Simulation summary

formula & symmetry & case & theory & result & measured \\
\hline
wurtzite zinc monoxide & P6_3mc & - & r2SCAN & density 5.72 g/cm^3; ΔE vs. competing phases -971 meV/atom; atomization energy per atom 3.79 eV/atom & density 5606 kg/m³ (hexagonal, 293 K), cohesive energy 174 kcal/mol (four-coordinate structure) \\
GdCrO3 & Pnma & (001) surface & r2SCAN+U & surface energy 1.76 J m⁻² & - \\
monoclinic Ge3As2P & C2/m & - & r2SCAN+rVV10, at 300 K with vibrations & mean atomic volume at room temperature (r²SCAN, lattice vibrations included) 23.00 A^3/atom & - \\
infinite-layer NdNiO2(112) slab & - & - & r2SCAN & surface energy 1.24 J m⁻² & - \\
triclinic MgAl2Ge2O8 & P-1 & - & r2SCAN+rVV10 & formation energy from the elements -2.57 eV/atom & - \\
orthorhombic PbSbO2Cl & Cmcm & - & Boltzmann equation in r2SCAN+rVV10 & Wigner coherence term as a fraction of the total lattice thermal conductivity at room temperature (r2SCAN, Boltzmann transport) 9.43 %; ratio of largest to smallest principal lattice thermal conductivity at room temperature from the phonon Boltzmann equation at the r²SCAN level 3.19; lattice thermal conductivity along the least conductive direction at room temperature (BTE, r2SCAN) 1.11 W/m-K; mean relative phonon linewidth at room temperature (BTE, r2SCAN) 3.59 %; orientation-averaged phonon thermal conductivity at room temperature from r²SCAN Boltzmann transport calculations 2.30 W/m-K & - \\
tetragonal CoNiPt2 & P4/mmm & - & phonons alone in PBEsol, with the spins held in order, at 300 K & phonon-limited electron MFP at room temperature 29.9 nm; phonon-limited electrical resistivity at room temperature 4.22 μΩ cm & - \\
tetragonal ZnInGaTe4 & I-4 & - & HSE06 & mean atomic volume 32.5 A^3/atom & - \\